Calculated properties

At the HSE06 hybrid DFT level, Na3VO3S (space group R3c) shows a computed band gap of 4.4 eV.